formula; space group; theory; λ
Ni2Ga3; No. 164; linear response in r2SCAN; 0.18